{"compound": "clean W(110)", "system": "H2O adsorbed on a full inhibitor layer of 2,2,6,6-tetramethyl-3,5-heptanedione (enol) (bound by Hthd → C11H19O2* + ½ H2; 1.3 per nm²), A = 1.48 nm², P = 10 Pa", "method": "transition-state theory on r2SCAN+rVV10", "remark": "this method missed its lab check on layers' densities and losses", "base-10 logarithm of the equilibrium fractional coverage of the intact adsorbate at 250 °C, without reactions": -5.4}
{"compound": "clean Mo(110)", "system": "MoO2Cl2 adsorbed on a full inhibitor layer of trichloro(propyl)silane (bound by Si(nPr)Cl3 → SiC3H7* + 3 Cl*; 2.0 per nm²), less one molecule per cell,, A = 1.54 nm², P = 10 Pa", "method": "transition-state theory on r2SCAN+rVV10", "remark": "not checked against measurements; the inhibitors move aside, over an unknown barrier; the reference layer relaxed to a lower form; with estimated vibrations", "base-10 logarithm of the equilibrium fractional coverage of the intact adsorbate at 400 °C, without reactions": 0.0}
{"compound": "non-crystalline Si3N4 with 4.3 surface NH2 and 4.3 surface NH per square nanometer", "system": "HfCl4 adsorbed, A = 1.16 nm², P = 10 Pa", "method": "transition-state theory on optB88-vdW//r2SCAN+rVV10", "remark": "not checked against measurements; one patch of a glass that a learned potential made; the slab has a lower form", "base-10 logarithm of the equilibrium fractional coverage of the intact adsorbate at 250 °C, without reactions": 0.0}
{"compound": "surface-methylated a-SiO2 mimicking SiOCH (per nm²: 2.8 Si-CH3, 1.4 OH) with O-MoOF3* grafted by reaction of MoOF4 at O-H* (byproduct HF)", "system": "H2 adsorbed, A = 1.45 nm², P = 10 Pa", "method": "transition-state theory on ωB97M-V//r2SCAN+rVV10", "remark": "not checked against measurements; one patch of a glass that a learned potential made; the reference surface relaxed to a lower form; the slab may have a lower form", "base-10 logarithm of the equilibrium fractional coverage of the intact adsorbate at 250 °C, without reactions": -8.5}
{"compound": "clean Ru(0001)", "system": "tricarbonyl(trimethylenemethane)ruthenium adsorbed on a full inhibitor layer of acetylacetone (enol) (bound by Hacac → C5H7O2* + ½ H2; 2.5 per nm²), less one molecule per cell,, A = 1.57 nm², P = 10 Pa", "method": "transition-state theory on optB88-vdW//r2SCAN+rVV10", "remark": "not checked against measurements; it binds more strongly between the inhibitors; with estimated vibrations", "base-10 logarithm of the equilibrium fractional coverage of the intact adsorbate at 250 °C, without reactions": -6.3}
{"compound": "amorphous TiO2 film surface with an areal OH density of 4.1/nm²", "system": "tetrakis(dimethylamido)titanium adsorbed on a full inhibitor layer of (dimethylamino)trimethylsilane (bound by SiMe3(NMe2) + H* → SiC3H9* + C2H7N; 3.4 per nm²), less one molecule per cell,, A = 1.46 nm², P = 10 Pa", "method": "transition-state theory on rev-vdW-DF2//r2SCAN+rVV10", "remark": "not checked against measurements; one patch of a glass that a learned potential made; with estimated vibrations", "base-10 logarithm of the equilibrium fractional coverage of the intact adsorbate at 250 °C, without reactions": -8.8}
{"compound": "F/TiN(111) (1 ML, adsorbed at the next-layer N sites)", "system": "MoF6 adsorbed, A = 0.93 nm², P = 10 Pa", "method": "transition-state theory on r2SCAN+rVV10", "remark": "not checked against measurements; includes a rearrangement of the surface", "base-10 logarithm of the equilibrium fractional coverage of the intact adsorbate at 250 °C, without reactions": 0.0}
{"compound": "clean Cu(111)", "system": "TaCl5 adsorbed, A = 0.88 nm², P = 10 Pa", "method": "transition-state theory on rev-vdW-DF2//r2SCAN+rVV10", "remark": "this method missed its lab check on desorption", "base-10 logarithm of the equilibrium fractional coverage of the intact adsorbate at 250 °C, without reactions": -4.1}